Calculated properties

Crystal, Symmetry, System, Method, Remark, Result
dimanganese phosphide (Mn2P), "P-62m, #189", "(10-10) face, 15.6 Å thick film", GGA-PBEsol, -, DOS within ~0.2 eV of EF 0.863 states/eV per atom; near-EF spin polarization 18.41 %; max. atomic spin moment ms 2.506 Bohr magnetons
Al2PAs, "R3m, #160", "(11-20) face, 11.8 Å thick film", GGA-PBEsol, -, ionization energy 5.51 eV
HfZr4N5, "I4/m, #87", "substitutional oxygen impurity at the nitrogen site (next to 2 Hf and 4 Zr), 1/20 substitution", GGA-PBE, -, a 7.254 Å; c-axis lattice parameter 4.583 Å; mean distance between the dopant and its 6 nearest neighbours 2.373 Å; ΔV/V (per-atom volumes) 0.137 %
Na2CuInP2, P-4m2, "(001) surface, 7.1 Å film", PET-OMat-S (machine-learned potential), -, γ_surf 0.22 J m-2
Cs2FI, "P4/mbm, #127", "(1 0 0) face, 8.7 Å thick film", GGA-PBEsol, -, γ_surf 0.12 J m-2
Bi2Sb2SeTe5, Cm, "(010) surface, 4.3 Å film", GGA-PBE, doubtful: it includes the strain energy of another functional's geometry, γ_surf 0.18 J m-2
RbMg2AsSe, "I-4m2, #119", "neutral rubidium interstitial, -1% biaxial strain in the (001) plane of the ordered structure, 25-atom supercell", GGA-PBEsol, doubtful, net spin magnetic moment per cell 0.110 Bohr magnetons; max. atomic spin moment ms 0.001 Bohr magnetons
Au4Ag, "R-3m, #166", "(10-11) face, 9.9 Å thick film", GGA-PBEsol, -, DOS within ~0.2 eV of EF 0.304 states/eV per atom